Calculations on the (0001) facet of rhombohedral Ag₃Au₂ (space group R3̄m) (11.8 Å film) with SCAN+rVV10 yield an average DOS within approximately ±0.2 eV of the Fermi level of 0.276 states/eV per atom.
With r²SCAN, we obtain for orthorhombic BiY₆Mg₅ (space group Immm) a length of lattice vector a of 5.399 angstrom, a b-axis lattice constant of 7.530 angstrom and a lattice parameter c of 16.21 angstrom.
Calculations on the point defect Hfᵢ⁰ in trigonal Bi₂Hf₄AsP (space group P3̄m1) (32-atom cell, from the pure elements) with r²SCAN yield a defect formation energy of 4.11 eV.
Calculations on the point defect Pt_S⁰ in monoclinic Pt₂SnS₂Se₄ (space group C2/m) (27-atom cell) with rVV10 (remark: doubtful: the average over energy may be far from the value at the Fermi level itself, and can even change the other way) yield an average DOS within approximately ±0.4 eV of the Fermi level of 0.155 states/eV per atom.
With HSE06, we obtain for the point defect Ag_Sr in orthorhombic SnSrBaO₄ (space group Cmcm) (1 in 6) a calculated maximum gap around the Fermi energy of 3.181 eV, a calculated energy gap between occupied and unoccupied states of 0.661 eV, a net spin magnetisation per cell of 1 μ_B and a highest spin magnetic moment among all atomic sites of 0.284 μ_B.
With HSE06, we obtain for a neutral Mg-on-Co antisite (4-fold site) in MgCo6SbAs3 (space group P-6m2) (33-atom cell) an average DOS within approximately ±0.4 eV of the Fermi level of 0.204 states/eV per atom, a spin polarisation in the vicinity of the Fermi level of 36.16 %, a net spin magnetisation per cell of 19.03 μ_B and a highest spin magnetic moment among all atomic sites of 1.804 μ_B.
Calculations on the (100) facet of orthorhombic Al₅As₃Sb₂ (space group Imm2) (8.3 Å film) with PBEsol+D3 (remark: doubtful: it includes the strain energy of another functional's geometry) yield a surface energy per unit area of 0.84 J m-2.
With PBEsol, we obtain for the point defect Li_Au in hexagonal Au₃Ir₂Hf₃ (space group P6̄2m) (1 in 9) a substitution energy E_sub of 0.50 eV.
Calculations on the (100) facet of orthorhombic Au₃Rb₅O₂ (space group Pbam) (14.6 Å film) with r²SCAN yield a surface energy per unit area of 0.30 J m-2.
Calculations on tetragonal Pt₃Fe₂Mo (space group P4/mmm) with MS-B86bl (remark: doubtful: it includes the strain energy of another functional's geometry) yield a formation energy from the elements of -0.34 eV per atom.
With TM, we obtain for the (101̄0) facet of hexagonal Al₂Ir (space group P6̄2m) (18.4 Å film) an electron work function of 4.72 eV.
With r²SCAN, we obtain for the point defect Te_S in trigonal AgPd₂S₃ (space group P3̄m1) (1 in 18) a substitution energy E_sub of 0.38 eV.
Calculations on the (10-10) surface of Fe3Pt (space group P63/mmc) (11.2 Å film) with HSE06 (remark: doubtful: the cells may be in different spin or electronic states, so their differences needn't come from the stated change) yield a magnetic moment per atom of 2.48 Bohr magnetons per atom.
Calculations on orthorhombic Nb₈AsP₇ (space group Amm2) with r²SCAN yield a length of lattice vector a of 3.347 angstrom, a b-axis lattice constant of 6.723 angstrom and a lattice parameter c of 22.99 angstrom.
With HSE06, we obtain for monoclinic Mo₃WS₃Te₅ (space group Pm) a calculated maximum gap around the Fermi energy of 1.142 eV and a calculated energy gap between occupied and unoccupied states of 1.142 eV.
Calculations on the point defect Mg_Ge⁰ (8-fold site) in tetragonal Mg₄BaGe₃ (space group P4/mmm) (32-atom cell) with HSE06 yield an average DOS within approximately ±0.4 eV of the Fermi level of 0.187 states/eV per atom.